fergusonite yttrium orthoniobate (C2/c), temperature: 600 / Boltzmann equation in PET-MAD (on a structure that the potential relaxed and DFT didn't) / Tr(κ$_L$)/3 at 600 K (BTE, ML interatomic potential): 2.70 W/(m·K) / maximum directional lattice thermal conductivity κ$_{lat}$ at T = 600 K (BTE with MLIP force constants): 3.20 W/(m·K) / MLIP-BTE phonon thermal conductivity at 600 K, minimised over all directions: 2.00 W/(m·K) / κ$_L$,max/κ$_L$,min at 600 K (MLIP, BTE): 1.60 / average lattice thermal conductivity without isotope scattering at 600 K from the Boltzmann transport equation with a machine-learned interatomic potential: 2.70 W/(m·K) / mean frequency-normalised phonon linewidth at 600 K from MLIP-based Boltzmann transport: 5.6 %
tetragonal YPO$_4$ (yttrium(III) phosphate) (I$\bar{4}$2m), temperature: 600 / Boltzmann equation in PET-MAD, on a structure that the potential relaxed and DFT didn't / Tr(κ$_L$)/3 at 600 K (BTE, ML interatomic potential): 6.01 W/(m·K) / maximum directional lattice thermal conductivity κ$_{lat}$ at T = 600 K (BTE with MLIP force constants): 7.47 W/(m·K) / MLIP-BTE phonon thermal conductivity at 600 K, minimised over all directions: 5.28 W/(m·K) / κ$_L$,max/κ$_L$,min at 600 K (MLIP, BTE): 1.42 / average lattice thermal conductivity without isotope scattering at 600 K from the Boltzmann transport equation with a machine-learned interatomic potential: 6.02 W/(m·K) / mean frequency-normalised phonon linewidth at 600 K from MLIP-based Boltzmann transport: 2.4 %
beta-YPS (C2/m), temperature: 600 / Boltzmann equation in PET-MAD (on a structure that the potential relaxed and DFT didn't) / Tr(κ$_L$)/3 at 600 K (BTE, ML interatomic potential): 4.10 W/(m·K) / maximum directional lattice thermal conductivity κ$_{lat}$ at T = 600 K (BTE with MLIP force constants): 5.20 W/(m·K) / MLIP-BTE phonon thermal conductivity at 600 K, minimised over all directions: 3.20 W/(m·K) / κ$_L$,max/κ$_L$,min at 600 K (MLIP, BTE): 1.66 / average lattice thermal conductivity without isotope scattering at 600 K from the Boltzmann transport equation with a machine-learned interatomic potential: 4.10 W/(m·K) / mean frequency-normalised phonon linewidth at 600 K from MLIP-based Boltzmann transport: 4.1 %